[PBEsol] ordered InP0.25As0.75 (R-3m): a = 3.954 angstrom, c = 38.98 angstrom, calculated density = 6.748 g/cm3, mean nearest-neighbour distance = 2.784 angstrom, closest atom–atom distance = 2.744 angstrom
[PBEsol] hexagonal MnCoGe (P63/mmc), Au substituting for Co, 1 in 12: ΔE_sub = 1.56 eV
[sX-LDA] BeCu2Br4(100) surface (I-42m), thickness t = 5.6 Å: calculated band gap = 4.50 eV
[HSEsol] Pd2BiTe3 (P-3m1), I-on-Te substitution, 1-in-18 replacement: density of states within about 0.4 eV of the Fermi energy = 0.395 states/eV per atom
[PET-OMat-S (machine-learned potential)] NaBeP (P4/nmm): E_f = -0.46 eV atom⁻¹
[PET-OMat-S (machine-learned potential)] In4Ga3P2As5 (R3m), neutral missing As atom (site 4 of 5), 42-atom cell, μi = μi(pure element): formation enthalpy = 1.78 eV
[PBEsol] BeP2 (P41212), (001) surface, 8.5 Å film: surface formation energy = 0.88 J/m²
[r2SCAN] FeNiSe4 (C2/m), Co-on-Ni substitution, 1-in-6 replacement (remark: doubtful: it includes the strain energy of another functional's geometry): ΔE_sub = -0.07 eV
[r2SCAN+D3(BJ)-ATM] Sr6PtBi2 (P-62m): density of states within about 0.4 eV of the Fermi energy = 0.555 states/eV per atom
[r2SCAN] InNiO3 (R3c), Co-on-Ni substitution, 1-in-8 replacement (remark: doubtful: the moment doesn't fit the electron count, so bands are partly filled on this k-mesh): total spin magnetic moment of the cell = 8.168 μB, highest spin moment of any atom = 1.135 μB
[r2SCAN] LaRh2Cu4 (I4/mmm): density of states within about 0.4 eV of the Fermi energy = 0.728 states/eV per atom
[LDA] SrAuP (P63/mmc), Pb-on-Au substitution, 1-in-8 replacement (remark: doubtful: it includes the strain energy of another functional's geometry): ΔE_sub = 2.11 eV
[HSEsol] Ti2Pd (Fmmm): calculated band gap = 0.00 eV
[WC] LiNbO3-type ZnSnO3 (R3c), Na-on-Sn substitution, 25% Na doping: calculated widest DOS gap near the Fermi level EF = 1.244 eV, calculated E_gap (HOMO-LUMO) = 0.000 eV [measured: undoped ZnSnO3 (R3c): band gap = 3.4 eV]
[r2SCAN] Ti2NbAl3 (Cmmm), neutral missing Ti atom, 36 atoms per supercell: average outward displacement of the defect's nearest neighbors = -0.019 angstrom, largest displacement of a host atom = 0.081 angstrom
[LDA] In3BiTe4 (I4/mmm), (100) surface, 6.2 Å film (remark: doubtful: it includes the strain energy of another functional's geometry): surface formation energy = 0.28 J/m²
[r2SCAN] Ta2NbMo5(100) surface (I4/mmm), thickness t = 9.0 Å: density of states within about 0.2 eV of the Fermi energy = 0.749 states/eV per atom
[optB88-vdW] BaPt3Ni2 (P6/mmm), neutral missing Ba atom, 36 atoms per supercell: density of states within about 0.4 eV of the Fermi energy = 1.286 states/eV per atom
[r2SCAN] ordered In0.25Al0.75P0.5Sb0.5 (R3m), Sn-on-Sb substitution (next to 4 Al), 1-in-8 replacement: a = 4.181 angstrom, c = 41.39 angstrom, average bond length at the dopant site (4 nearest neighbors) = 2.631 angstrom, ΔV/V (per-atom volumes) = -0.026 %
[r2SCAN] ordered Cd0.8Hg0.2S0.8Se0.2 (P1), Sb-on-S substitution (site 4 of 4), 1-in-16 replacement (remark: doubtful: the moment doesn't fit the electron count, so bands are partly filled on this k-mesh): total spin magnetic moment of the cell = 0.667 μB, highest spin moment of any atom = 0.160 μB
[PBEsol] Cu3Al4 (R3m): density of states within about 0.2 eV of the Fermi energy = 0.343 states/eV per atom, G_Hill = 42.51 GPa, VRH Young's modulus = 113.0 GPa, elastic tensor component C11 = 159.7 GPa, elastic tensor component C12 = 86.99 GPa, elastic tensor component C13 = 79.79 GPa
[HSE06] Li2TaO3(010) surface (C2/m), thickness t = 13.2 Å: surface formation energy = 1.81 J/m²
[HSE06+D3] InGa5Se5S (Cm), nanosheet, 2-layer (remark: doubtful): electron affinity (EA) = 3.57 eV
[r2SCAN] C14 YbOs2, Sr-on-Yb substitution, 1-in-12 replacement: density of states within about 0.4 eV of the Fermi energy = 2.798 states/eV per atom